Calculated properties

Task: estimate the MS0 result for a sheet of ScTeI.
Answer: electron affinity χ 4.18 eV

Q: What does r2SCAN+D3(BJ)+SOC give for the (010) surface of SnBiSe3 (P21/m) (8.1 Å film)?
A: The electron affinity χ is 4.13 eV.

Q: What does mBEEF give for a freestanding sheet of ordered Zr₀.₅Ti₀.₅Se₂ (C2/m) (1-layer-thick film)?
A: The electron affinity χ is 5.58 eV.

Task: estimate the r2SCAN+D3(BJ) result for the (100) surface of NaMg2InSe4 (I-42m) (9.4 Å film).
Answer: electron affinity χ 3.87 eV

Task: estimate the r2SCAN+SOC result for the (100) surface of Cs2MgBr4 (I4/mmm) (5.4 Å film).
Answer: electron affinity χ 1.36 eV

Task: estimate the HISS result for the (110) surface of zinc metavanadate (Amm2) (3.7-Å-thick slab).
Answer: electron affinity χ 4.46 eV

Q: What does PBEsol give for the (0001) surface of rhombohedral NdOF (R-3m) (19.5 Å film) (remark: doubtful: the run may have ended in a false, metastable or unconverged electronic or spin state)?
A: The electron affinity χ is 3.83 eV.

Q: What does LDA give for a sheet of CaGe2P2 (R-3m) (1 layer)?
A: The electron affinity χ is 4.10 eV.

Q: What does MS1 give for the (110) surface of SrScAgSSe₂ (Cmcm) (7.7-Å-thick slab)?
A: The electron affinity χ is 2.88 eV.

Task: estimate the r2SCAN result for the (100) surface of Pb₄CdTe₅ (C2/m) (11.6-Å-thick slab).
Answer: electron affinity χ 3.96 eV

Task: estimate the PBEsol result for the (100) surface of IrSbS (Pca21) (9.0 Å film).
Answer: electron affinity χ 4.75 eV

Task: estimate the HISS result for the (100) surface of ordered GaAs₀.₈Sb₀.₂ (I4̄m2) (4.1-Å-thick slab).
Answer: electron affinity χ 3.53 eV